Calculations on tetragonal HgCd2MgS4 (I-42m) (+1.6% axial strain along [100] at fixed cross-section) with HSE06 yield an average distance from each atom to its closest neighbor of 2.504 Å, a distance from magnesium to the closest atom in its first coordination shell of 2.465 Å and a d_max from Mg to its first coordination shell of 2.465 Å.

With PET-OMat-S (machine-learned potential), we obtain for Fe4ZnGaN2 (P-6m2) (remark: doubtful: it relaxed to a cell whose proportions differ from the given one's by over 8%) a volume per atom of 10.8 Å³ per atom.

Calculations on In3Ga5Se5S3 (P3m1) (-0.75% biaxial strain in the (0001) plane) with HSE06+D3(BJ) yield a calculated lowest direct bandgap of 1.835 eV.

With optPBE-vdW, we obtain for rhombohedral Cd2Pb3Se5 (R-3m) a mh* (harmonic average over directions) of 0.282 m0.

Calculations on tetragonal GaAlPt2Ca (P4/nmm) with r2SCAN yield a volume per atom of 18.5 Å³ per atom.

With PBEsol, we obtain for tetragonal Ni4Pt4Fe (I4/mmm) (uniaxially strained by -0.8% along [100]) a D(E) averaged from about 0.2 eV below to about 0.2 eV above EF of 0.958 states/eV per atom, a spin polarisation of the electronic states near the Fermi level of -25.23 %, a maximum site-projected spin moment of 2.956 μB, an E(ε) − E(0) of 0.777 meV per atom and a longitudinal stress in uniaxial tension (+) or compression (−) of -2.412 GPa.

With TPSS, we obtain for Li2CN2 (I4/mmm) a calculated lowest direct bandgap of 4.228 eV.

With MACE-MPA-0 (machine-learned potential), we obtain for tetragonal InAuPd2 (P4/mmm) a volume per atom of 17.2 Å³ per atom.

Calculations on tetragonal ordered Sr0.5Ca0.5Te2 (P4/nbm) (uniaxially strained by +1.6% along [110]) with HSE06 yield an avg. transverse strain εT of -0.236 %.

Calculations on monoclinic YCd2SrTe4 (P2/m) with PBEsol yield a D(E) averaged from about 0.2 eV below to about 0.2 eV above EF of 0.509 states/eV per atom, a Hill-averaged shear modulus GH of 16.92 GPa, a Young's modulus (Voigt–Reuss–Hill average) of 44.66 GPa, a polycrystalline Poisson's ratio ν (Hill average) of 0.320, a polycrystalline longitudinal sound velocity of 3.214 km s⁻¹ and a polycrystalline transverse sound velocity of 1.654 km s⁻¹.

Calculations on Co2Pt2Ni3 (C2/m) (+2.4% uniaxial strain along [010]) with PBEsol yield a D(E) averaged from about 0.2 eV below to about 0.2 eV above EF of 1.081 states/eV per atom, a spin polarisation of the electronic states near the Fermi level of -68.61 %, a maximum site-projected spin moment of 1.823 μB, an E(ε) − E(0) of 3.762 meV per atom and a longitudinal stress in uniaxial tension (+) or compression (−) of 4.229 GPa.

Calculations on tetragonal USbTe (P4/nmm) with r2SCAN yield a formation enthalpy of -0.96 eV per atom.

Calculations on Ir3Ni (R-3m) with PBEsol+DMFT yield a long-time d-shell moment in the paramagnet (maximum over sites) of 0.165 μB, a largest instantaneous d-shell magnetic moment of 1.040 μB and a quasi-particle mass in units of the bare band mass of 1.234.

With PBEsol, we obtain for orthorhombic InCd2NaS4 (Amm2) an onset of the high-absorption region (α ≥ 10/μm) of 2.483 eV, a reflectance R at λ = 589 nm of 20.85 %, a refractive index n (λ = 589 nm) of 2.647, an absorption index k at 589 nm of 0.279, a refractive index n (λ = 193 nm) of 2.223 and an absorption index k at 193 nm of 1.585.

With PBEsol, we obtain for Ca2HgO3 (Immm) a frequency of the lowest Γ-point optical mode (negative values denote imaginary frequencies) of 73.06 cm⁻¹, an average electronic part of the relative permittivity of 5.986 and a n∞ (orientational average) of 2.447.

With r²SCAN+rVV10, we obtain for rhombohedral Pb4SiC5 (R3m) a D(E) averaged from about 0.2 eV below to about 0.2 eV above EF of 0.369 states/eV per atom.

With SCAN, we obtain for tetragonal Al2W5Ti (P-4m2) a volume per atom of 15.2 Å³ per atom.

With PBEsol0, we obtain for trigonal Na2CsCl3 (P-3m1) a calculated VBM–CBM gap of 6.59 eV.

Calculations on tetragonal AuCs5O2Te (P4/mmm) (+1.5% axial strain along [001] at fixed cross-section) with SCAN+rVV10 yield a CBM effective mass of 1.02 m0.

With vdW-DF-C09, we obtain for tetragonal FeCuSr2O3Se (P4/nmm) (remark: doubtful: it includes the strain energy of another functional's geometry) a formation enthalpy of -2.04 eV per atom.

Calculations on hexagonal SrNiO3 (P63/mmc) (at 9 GPa) with evGW@r²SCAN yield an onset of the high-absorption region (α ≥ 10/μm) of 4.436 eV, a reflectance R at λ = 589 nm of 16.97 %, a refractive index n (λ = 589 nm) of 2.401, an absorption index k at 589 nm of 0.000, a refractive index n (λ = 193 nm) of 1.292 and an absorption index k at 193 nm of 1.640.

With PBE0, we obtain for monoclinic ZnHg3S3Te (Pm) (remark: doubtful: the result may have an error that comes from the set-up or the analysis) an onset of the high-absorption region (α ≥ 10/μm) of 2.494 eV, a reflectance R at λ = 589 nm of 22.41 %, a refractive index n (λ = 589 nm) of 2.745 and an absorption index k at 589 nm of 0.355.

Calculations on tetragonal NbVO4 (I-4m2) with r2SCAN yield a formation enthalpy of -2.81 eV per atom.

With HSE06+D3(BJ), we obtain for In3GaS4 (Cm) (-2% biaxial strain in the (100) plane) a calculated VBM–CBM gap of 2.17 eV.

Calculations on orthorhombic Pb4SSeTe2 (Imma) (ordered Imma structure with 62% unlike-atom pairs) with PET-OMat-S (machine-learned potential) yield a formation enthalpy of -0.44 eV per atom.

Calculations on LaLu5IrSe2 (Amm2) (on the lattice of LaLu5IrTe2) with r2SCAN yield an average distance from each atom to its closest neighbor of 2.927 Å and a mean bond length between the Se site and its 9 nearest neighbours of 3.214 Å.

Calculations on monoclinic ordered GaTe0.625Se0.375 (Pm) (ordered Pm structure with 47% unlike-atom pairs) with B3PW91 (remark: doubtful: the result may owe much to the strain of another method's geometry) yield a calculated lowest direct bandgap of 1.513 eV.

Calculations on monoclinic ordered BBr1.5I1.5 (Pm) (at a pressure of 2 GPa) with vdW-DF3-opt1 yield a volume per atom of 28.7 Å³ per atom.

Calculations on cubic Mo2Ta (Fd-3m) with PBEsol yield a bulk modulus B of 251 GPa.

With SevenNet-0 (machine-learned potential), we obtain for orthorhombic AuCs2As (Cmcm) a volume per atom of 39.1 Å³ per atom.

With PBEsol, we obtain for orthorhombic Ni2CoWSi5 (Imm2) a D(E) averaged from about 0.2 eV below to about 0.2 eV above EF of 0.545 states/eV per atom.

With PBEsol, we obtain for tetragonal BiSrCs (P4/nmm) (at a pressure of 1 GPa) a median optical excitation energy of 3.059 eV.